DFT results

the transition state of the gas-phase ligand exchange Rh(MeCp)(chd) + AlCl3 → Rh(chd)Cl + Al(MeCp)Cl2, singlet path, step 1 of 2; chd: 1,3-cyclohexadiene / ωB97X-D3(BJ) / imag. freq. (abs. value): 69 cm^-1 / net Hirshfeld charge on the first reactant moiety: 0.37 e
the transition state of the gas-phase protolysis Ga(CH3)2(OH) + H2O → Ga(CH3)(OH)2 + CH4, singlet path / ωB97X-D3(BJ) / imag. freq. (abs. value): 1399 cm^-1 / gallium–hydrogen interatomic distance for the additional bond joining the reactants: 1.85 Å / Mayer bond order for the additional inter-reactant Ga-H bond: 0.13 / net Hirshfeld charge on the first reactant moiety: 0.04 e